First-principles data

B1 indium nitride, (001) surface plane, 4.7 Å film | r²SCAN (remark: doubtful) | E_vac − EF: 4.3 eV
RuCuAl4 (I422), (100) surface, 8.9 Å film | r²SCAN+SOC | E_vac − EF: 4.4 eV
eta-AuSn4 (Ccce, #68), (110) surface plane, 11.6 Å film | GGA-PBE | E_vac − EF: 4.1 eV
Ru3Al intermetallic (Immm, #71), (010) surface plane, 8.6 Å film | GGA-PBEsol | E_vac − EF: 4.9 eV
ditantalum silicide, thin (101)-oriented layer, about 10 Å thick, with Zr for the outermost Si | r²SCAN | E_vac − EF: 3.7 eV
PdNi intermetallic (C2/m, #12), (001) surface plane, 8.6 Å film | GGA-PBEsol | E_vac − EF: 5.0 eV
TiW intermetallic (Cmmm, #65), (010) surface plane, 11.4 Å film | optB88-vdW | E_vac − EF: 4.8 eV
RhCuAl4 intermetallic (I422, #97), (100) surface plane, 12.0 Å film | GGA-PBE | E_vac − EF: 4.2 eV